First-principles data

crystal & symmetry & system & functional & remark & surface formation energy [J m-2] \\
\hline
V5InC2 & Immm & (011) surface & r2SCAN & - & 2.11 \\
tetragonal Ba$_{4}$SbAsO & I4mm, No. 107 & (103) facet & r2SCAN+rVV10 & may be polar & 0.75 \\
tetragonal K$_{3}$VSe$_{4}$ & I-42m, No. 121 & (213) facet & r2SCAN+rVV10 & perhaps lowered by a distortion & 0.15 \\
tetragonal BeCdGe$_{2}$P$_{4}$ & I-42m, No. 121 & (101) facet & r2SCAN & may be polar & 0.95 \\
triclinic AgMg$_{3}$Al$_{4}$(HPO$_{4}$)$_{4}$(PO$_{4}$)$_{4}$·8H$_{2}$O & P1, No. 1 & (110) facet & r2SCAN & - & 0.62 \\
tetragonal ReAl & P4/nmm, No. 129 & (001) facet & r2SCAN & - & 1.86 \\
Mg₈In₇RuF₄₀ & C2 & (010) surface plane & r2SCAN & - & 0.48 \\
CuAu6Zn2 & P42/mnm & (100) surface & r2SCAN & - & 1.10 \\
tetragonal Ta$_{4}$W$_{2}$Mo$_{3}$ & I4/mmm, No. 139 & (107) facet & r2SCAN & - & 3.22 \\
tetragonal MnCo$_{5}$Ga$_{2}$ & P4/mmm, No. 123 & (113) facet & r2SCAN & - & 2.22 \\
Ca4Al6O12S & I-43m & (310) surface & r2SCAN & may be polar & 1.55 \\
(CS2)(S12) & R-3m & (11-20) surface & r2SCAN+rVV10 & - & 0.15 \\
tetragonal ScPtCu$_{2}$ & I4/mmm, No. 139 & (110) facet & r2SCAN & - & 1.68 \\
monoclinic Zr$_{6}$Sb$_{2}$N & C2/m, No. 12 & (40-1) facet & r2SCAN & - & 1.70 \\
tetragonal Au$_{2}$TlBi$_{4}$ & P4$_{2}$/mnm, No. 136 & (101) facet & r2SCAN+rVV10 & - & 0.47 \\
hexagonal Zr$_{2}$Si & P-62m, No. 189 & (21-30) facet & r2SCAN & - & 2.06 \\